{"formula": "bare α-Al2O3(0001)", "case": "recoil ejection of Al from the surface, kick along the outward normal to the Al atom, which has 3 Al-O bonds to the surface and is outermost, 1.37 nm² cell at 0 K, one trajectory after a recoil of 16.96 eV", "xc": "r2SCAN molecular dynamics", "out-of-plane kinetic energy of the aluminum atom at 51.98 fs [eV]": 2.41, "out-of-plane kinetic energy of the aluminum atom at 63.35 fs [eV]": 1.92}